GaAgCaSr in F-43m / DFT (r2SCAN) / bare intraband plasma frequency ħω_p 4.79 eV / lowest volume plasmon energy Ep 10.72 eV / −ε1/ε2 at 633 nm 0.08 / solar absorptance αs (opaque) 37 % / visible transmittance T_vis at a film thickness of 10 nm 38 % / mean imaginary part of the interband dielectric function from 800 to 2500 nm 19
CrF5 in C2/c / r2SCAN+U+rVV10 / hole effective mass along the b axis 10 m_0 / hole effective mass at 6 degrees from the crystallographic a direction 19 m_0 / valence-band hole effective mass at an angle of 6° to the reciprocal axis c* 34 m_0
Ga4InPt3La2 in P-4m2 / DFT (r2SCAN) / elastic modulus c11 164 GPa / elastic modulus c12 70.5 GPa / elastic modulus c13 98.3 GPa / elastic modulus c33 164 GPa / elastic modulus c44 42.4 GPa / elastic modulus c66 15.9 GPa
Al2Pd3Hf in P-3m1 / DFT (r2SCAN) / interband part of Im ε(ω) at a photon energy of 3 eV 9.4 / interband part of Im ε(ω) at a photon energy of 5 eV 8.6
RuTlCs2I6 in R-3 / r2SCAN+rVV10 / modulus of the iodine nuclear quadrupole coupling e²Qq/h 855 MHz / highest I NQR frequency 256 MHz
Cu3TiHf in P4/nmm / DFT (r2SCAN) / ε1 at 633 nm 0.46 / ε2 at 633 nm 26
Sn3SeS3 in Cmcm / r2SCAN+rVV10 / CIE L* 70 / a* (CIELAB colour) -4 / CIELAB b* -4 / CIE 1976 a,b chroma 5
Sr3Ga4Al7 in C2/m / DFT (r2SCAN) / elastic modulus c44 49.2 GPa / elastic modulus c55 37.3 GPa / elastic modulus c66 42.3 GPa / elastic modulus c15 2.1 GPa / elastic modulus c25 1.3 GPa / elastic modulus c35 -2.1 GPa